PBEsol gives Ba2Mg3HfZrCo2 (Pm) (remark: doubtful: it includes the strain energy of another functional's geometry) a ΔE$_{mix}$ vs. P2/m Ba$_{2}$Mg$_{3}$Zr$_{2}$Co$_{2}$ and P2/m Ba$_{2}$Mg$_{3}$Hf$_{2}$Co$_{2}$ of 0.249 meV per atom.